First-principles data

Compound & System & Method & Remark & Rice-Wang strengthening energy per solute atom (positive = strengthening, negative = embrittling), solute left at its as-cleaved site [eV] & Change in work of separation per unit area (solute left in its as-cleaved position) [J/m^2] \\
\hline
Sc at the Σ5 (210)/[001] symmetric tilt GB in body-centred cubic Mo & one solute atom per 0.89 nm² & DFT (r2SCAN) & only its sign was checked against measurements & -0.58 & -0.10 \\